Compound  Symmetry  System  Functional  Remark  Result
MnCo2In3  P4/mmm  -  HSE06  doubtful  elastic constant C11 76.66 GPa; elastic constant C12 62.33 GPa; elastic constant C13 50.67 GPa; elastic constant C33 71.48 GPa; elastic constant C44 -2.00 GPa
Cs2AuH5  I4mm  -3% biaxial strain in the (001) plane  TASK  -  mean electron effective mass 0.87 m_e
C4H12CuN2O4  P2_1/c  at 2 GPa  PBEsol+U+SOC  doubtful  hole mass (harmonic mean over directions) 4.227 m_e
Ta2MnFeIr2Al2  P-4m2  -  r2SCAN  -  formation energy -0.6 eV/atom
ordered Ga0.875Al0.125Te0.25Se0.75  P3m1  -  mBEEF  -  calculated smallest direct gap 1.409 eV
HfTiTa2Si4  Pmmm  -  r2SCAN+SOC  -  formation energy -0.3 eV/atom
cubic ZrO2  -  -  r2SCAN  -  energy relative to the Pbcn structure 14.02 meV/atom
UCo2Ni2In  Pm  -  r2SCAN+rVV10  -  density of states within about 0.4 eV of the Fermi level 0.995 states/eV per atom; energy relative to the Imm2 order -2.742 meV/atom
Co6LiZnGa4  I4/mmm  +1% biaxial strain in the (100) plane, other dimensions held  HSE06  -  density of states within about 0.4 eV of the Fermi level 0.288 states/eV per atom; energy relative to the unstrained cell 2.767 meV/atom; mean in-plane stress, positive in tension 3.784 GPa
NbMoS4  R3m  -  RPA@r2SCAN  -  formation energy -1.1 eV/atom
Fe2Au6Cu  C2/m  -  PBEsol+DMFT  -  largest lasting moment of a d shell in the paramagnet 2.717 μB; largest instantaneous moment of a d shell 2.833 μB
ordered MgS0.125Se0.875  P3m1  -4.5% biaxial strain in the (0001) plane  revPBE0  -  calculated band gap 4.4 eV